Formula & Space group & Method & Offset of the lowest direct gap above the band gap computed with DD-r²SCANH [eV] \\
\hline
Sr2NiH4 & P213 & DD-r2SCANH with spin-orbit coupling & 0.00 \\